Calculated properties

rev-vdW-DF2 gives MnFeS2 (space group P-4m2) (remark: doubtful) a lattice parameter a of 3.659 angstrom, a unit cell dimension c of 5.072 angstrom, a crystallographic density D_x of 4.276 g/cm^3, an avg. NN distance r_NN of 2.231 angstrom, a d_min(Fe–first shell) of 2.231 angstrom and a maximum first-shell bond length around iron of 2.231 angstrom. DFT-r2SCAN gives HfScIr₂ (space group P4₂/mmc) a lattice parameter a of 6.464 angstrom, a unit cell dimension c of 6.549 angstrom, a crystallographic density D_x of 14.75 g/cm^3, an avg. NN distance r_NN of 2.804 angstrom, a d_min(Hf–first shell) of 2.796 angstrom and a maximum first-shell bond length around hafnium of 2.811 angstrom.